Calculated properties

At the RPBE on r²SCAN geometries level, Zn hopping between interstitial positions in niobium mononitride (P-6m2) (remark: not checked against measurements) shows an activation energy for migration within the (001) plane of 2.79 eV, an upper limit on the migration energy for diffusion in all three dimensions of 3.78 eV and a solution energy at the highest saddle point, relative to bulk Zn of 11.03 eV.
At the r²SCAN+rVV10 level, an adsorbed In_4 cluster on the clean (001) surface of C54-type TiSi2 (unreacted on the surface) (remark: this method missed its lab check; the thin slab distorts; the surface is metastable, as it has a lower form) shows an energy of the heaped or upright form relative to the flat-lying form of 0.77 eV.
According to PBEsol on HSE06 geometries, Ga on Al's site next to a vacancy of Al in wurtzite AlN (P63mc) (charge -1, spin 1, about C1 symmetry, nucleus: Al with 4 N at 1.86 to 1.89 Å, 3.8 Å from the atom with the most spin, mean of 2 alike) has a ²⁷Al CQ of 2.90 MHz and a N↑ − N↓ in the atom's Voronoi cell of 0.002 electrons.
According to ωB97M-V//ωB97X-D3(BJ), the reactant complex of the gas-phase protolysis TiCpCl3 + N2H4 → Ti(NH2NH)Cl3 + CpH (2S+1 = 1) (remark: not checked against measurements) has an enthalpy relative to the separated reactants at 298 K of -51.9 kJ/mol.